Simulation summary

Task: estimate the DFT (LDA) result for trigonal CrLiRb2I6 [P-3m1].
Answer: maximum local spin moment 2.830 μ_B, hole effective mass m_h* harmonically averaged over directions 0.702 m₀, elastic tensor component C11 38.77 GPa, elastic tensor component C12 14.05 GPa, elastic tensor component C13 4.55 GPa and elastic tensor component C33 22.67 GPa

Task: estimate the HSE06+D3(BJ) result for Ca substituting for Mo in 2H-MoSe2 [P63/mmc] (12.5% Ca).
Answer: maximum local spin moment 0.450 μ_B